Computed values

Q: What does r2SCAN+U give for Mn3HF5 [#31]?
A: The E_f is -2.44 eV atom⁻¹.